DFT results

Formula; Symmetry; observed; Theory; Result
Cr3AlB4; Pmmm; -; r2SCAN; "density 5.38 g cm⁻³; energy above the lowest-energy combination of other phases -4 meV per atom; cohesive energy 5.23 eV/atom; N(E_F) 0.20 per eV per atom"
NaY(PO4)F; C2/m, #12; -; r2SCAN; "density 3.90 g cm⁻³; energy above the lowest-energy combination of other phases 2 meV per atom; cohesive energy 5.81 eV/atom"
IrAsTe; P213, #198; IrAsTe (pyrite type, Pa-3): density = 11.19 g/cm³ (298 K, X-ray density); r2SCAN; "density 10.98 g cm⁻³; energy above the lowest-energy combination of other phases -52 meV per atom; cohesive energy 4.59 eV/atom"
Rh5AuGa4; R-3m, #166; -; r2SCAN; "density 11.71 g cm⁻³; energy above the lowest-energy combination of other phases 8 meV per atom; cohesive energy 4.78 eV/atom; N(E_F) 0.33 per eV per atom"
ZrSbSe; Immm, #71; -; HSE06+D3; "density 7.39 g cm⁻³; energy above the lowest-energy combination of other phases -3 meV per atom"
Cs2Ba2O3; R-3m, #166; -; r2SCAN; "density 5.28 g cm⁻³; energy above the lowest-energy combination of other phases 9 meV per atom; cohesive energy 4.04 eV/atom"
Th2Cu2Sn; P4/mbm, #127; -; r²SCAN+rVV10; "density 10.51 g cm⁻³; energy above the lowest-energy combination of other phases 13 meV per atom; cohesive energy 5.27 eV/atom; N(E_F) 0.76 per eV per atom"
CFC-12 (CCl2F2); Fdd2, #43; -; r²SCAN+rVV10; "density 2.14 g cm⁻³; energy above the lowest-energy combination of other phases 29 meV per atom; cohesive energy 3.57 eV/atom"
CaMn2O4; Pbcm, #57; density = 4.64 g/cm³ (marokite, measured specific gravity); r²SCAN+U; "density 4.64 g cm⁻³; energy above the lowest-energy combination of other phases -47 meV per atom"
Ca3Fe2O7; Cmc21, #36; -; r2SCAN; "density 4.22 g cm⁻³; energy above the lowest-energy combination of other phases 2 meV per atom; cohesive energy 5.39 eV/atom; N(E_F) 0.16 per eV per atom"
YSc2O4; Cmcm; -; r2SCAN; "density 4.86 g cm⁻³; energy above the lowest-energy combination of other phases 32 meV per atom; cohesive energy 7.01 eV/atom; N(E_F) 0.14 per eV per atom"
titanium monosulfide (TiS); P63/mmc, #194; density = 4.46 g/cm³; LDA; "density 4.77 g cm⁻³; energy above the lowest-energy combination of other phases 45 meV per atom; N(E_F) 0.63 per eV per atom"
Ca3Al3N5; P-1, #2; -; r2SCAN; "density 3.10 g cm⁻³; energy above the lowest-energy combination of other phases -6 meV per atom; cohesive energy 5.12 eV/atom"
KBiTe2; R-3m; -; r²SCAN+rVV10; "density 5.75 g cm⁻³; energy above the lowest-energy combination of other phases -60 meV per atom; cohesive energy 2.85 eV/atom"
VCr3; Fm-3m, #225; -; OFR2; "density 7.41 g cm⁻³; N(E_F) 0.54 per eV per atom"
indium fluoride (InF3); R-3c, #167; density = 4.39 g/cm³ (hexagonal, 298 K), cohesive energy = 4.31 eV per atom (heats of formation); r2SCAN; "density 4.83 g cm⁻³; energy above the lowest-energy combination of other phases -919 meV per atom; cohesive energy 4.06 eV/atom"
Ge3Se4; C2/m; -; optB86b-vdW; "density 5.51 g cm⁻³; energy above the lowest-energy combination of other phases 46 meV per atom; N(E_F) 0.35 per eV per atom"
Ca3CrN3; Cmcm, #63; -; r2SCAN; "density 3.30 g cm⁻³; energy above the lowest-energy combination of other phases -51 meV per atom; cohesive energy 4.53 eV/atom"
LiNi2Rh; Cmmm, #65; -; r2SCAN; "density 8.13 g cm⁻³; energy above the lowest-energy combination of other phases 43 meV per atom; cohesive energy 4.12 eV/atom; N(E_F) 0.76 per eV per atom"
DyAgSn; P63mc, #186; -; r2SCAN; "density 9.14 g cm⁻³; energy above the lowest-energy combination of other phases -88 meV per atom; N(E_F) 0.12 per eV per atom"
ZrCuAl; Imma, #74; -; r2SCAN; "density 6.20 g cm⁻³; energy above the lowest-energy combination of other phases 17 meV per atom; cohesive energy 4.85 eV/atom; N(E_F) 0.51 per eV per atom"
ZrMn4Ni15; P4/mmm, #123; -; r2SCAN; "density 8.58 g cm⁻³; energy above the lowest-energy combination of other phases 22 meV per atom; cohesive energy 4.65 eV/atom; N(E_F) 0.40 per eV per atom"
19H-SiC; P3m1; "SiC (2H wurtzite, P63mc): density = 3.2 g/cm³ (single crystal, X-ray density, X-ray diffraction); SiC (phase not stated): cohesive energy = 1250 kJ/mol"; r2SCAN; "density 3.22 g cm⁻³; energy above the lowest-energy combination of other phases -299 meV per atom; cohesive energy 6.44 eV/atom"
Zr2AuBe2; P4/mbm, #127; -; r2SCAN; "density 8.43 g cm⁻³; energy above the lowest-energy combination of other phases -57 meV per atom; cohesive energy 4.91 eV/atom; N(E_F) 0.50 per eV per atom"